First-principles data

Task: estimate the GGA-PBEsol result for substitutional Re on the Ta site at the 1/2⟨111⟩ edge dislocation in Ta (space group Im3̄m, #229) (1/2⟨111⟩(110) slip system, dislocation line along ⟨112⟩, one defect every 8.0 Å along the dislocation).
Answer: shortest interatomic distance to Re in the bulk crystal 2.78 Å and Löwdin atomic charge on Re (bulk) 0.18 e